Calculated properties

Task: estimate the HSE06 hybrid DFT result for the N_O–N_O pair in rhombohedral LaAlO3 [R-3c, No. 167] (most stable geometry for each charge state) (remark: rough, as the host's stress is far from linear; depends on the cell's size; not checked against measurements).
Answer: shift per unit pressure of the (+4/+3) defect level measured from the valence band edge, E_T − E_V -31 meV/GPa and linear pressure coefficient of E_CBM − ε(+4/+3) 22 meV/GPa